DFT results

We ran DFT (r2SCAN) on the (110) surface of MnGa3Nb12O35F (P1) and found that its surface energy is 0.66 J/m2. When the (0001) surface of CuScHf2N4 (P6_3/mmc) is calculated with DFT (r2SCAN) (remark: may be polar), the surface energy is 2.34 J/m2. We ran DFT (r2SCAN) on the (0 1 1) surface of Ba2Y3Ge4 (Pnma) and found that its surface energy is 0.78 J/m2. When the (112) surface of La32CTe23 (I-4) is calculated with r2SCAN+rVV10, the surface energy is 0.91 J/m2.